| crystal | symmetry | case | theory | remark | result |
|---|---|---|---|---|---|
| isolated neutral Ga–Tc atom pair | - | lowest electronic state found, classical scattering, repulsive part of the potential, Tc projectile on a stationary Ga target, lab-frame energy | scalar-relativistic r2SCAN | not checked against measurements | Sn at 240 eV 495 eV Å²; Sn at 721 eV 924 eV Å²; Sn at 2404 eV 1680 eV Å²; Sn at 7213 eV 2750 eV Å² |
| diffusion of the Sc vacancy along the coincidence interface of Al3Sc(111) with N-terminated WC-type TaN(0001) | - | matched at 1:4 surface cells, rotated by 0°, TaN strained by -1.6% and -1.6% | RPBE | the same calculation in r2SCAN missed its lab check; an idealized interface | segregation energy relative to the same defect in bulk Al3Sc (negative = favourable) -0.64 eV |
| gas-phase reaction SiMe3(nPr) → SiHMe3 + propene | - | - | PBE0-D3(BJ) | - | transition-state imaginary wavenumber (magnitude) 650 cm^-1; d(C-H) of the breaking bond in the transition state 1.731 Å; d(Si-C) of the breaking bond in the transition state 2.305 Å; TS Si-H bond distance (bond being made) 1.628 Å |
| cyclo[C(CH2CH3)(SiCl3)CHCHCHCH](ad) → C2H5C5H4(ad) + SiCl3(ad) step on the Si termination of IrSi(011) (unit cell with b < a < c) | - | - | optB88-vdW//rev-vdW-DF2 | the same calculation in rev-vdW-DF2 missed its lab check; only an estimate, as no saddle converged | forward activation barrier from the adsorbed reactant 1.97 eV; ETS − E(gas-phase reactant) 0.16 eV |
| bare Ru(0001) | - | bis(2,4-dimethylpentadienyl)ruthenium adsorbed on a full inhibitor layer of butanethiol (bound by BuSH → C4H9S* + ½ H2; 5.7 per nm²), 1.57 nm² cell | transition-state theory on optB88-vdW//r2SCAN+rVV10 | not checked against measurements; with estimated vibrations | base-10 logarithm of the rate constant for desorption of the intact molecule in s⁻¹ at 150 °C 11.6 |
| beta-Ga2O3 | C2/m | C on O's site, on the O site with 3 Ga neighbours at a mean 1.91 Å, net spin 0 μB at charge +2 and 1 μB at charge +1, in a metastable form at charge +1 | DD-r2SCAN | one charge is never the lowest (negative U); such values missed their lab check | Eem^vert (e⁻ capture, initial q = +2) 0.74 eV; E_opt (vertical), electron photoionization to the conduction band from charge +1 3.58 eV |
| rutile-type TiO2 with 1 Al on the Ti sublattice and 1 F on the O sublattice per 8-formula-unit cell | - | lowest-energy configuration in the search, zero-stress geometry, symmetry Cm, a ≤ b along the parent rutile axes | PBEsol | not checked against measurements; the cell is polar, so this may be a frozen ferroelectric's response; undoped rutile TiO2 comes out much too soft; includes local shifts around the defects | polarization estimated from nominal ionic charges 10.3 μC/cm² |
| wurtzite beryllium oxide | - | H_O defect, net charge +1 e | r2SCAN | - | on-site force constant of H along the softest direction 4.0 eV/Å²; intermediate principal on-site spring constant k_mid of hydrogen 4.4 eV/Å²; on-site spring constant k_max of hydrogen in the direction of greatest stiffness 4.4 eV/Å² |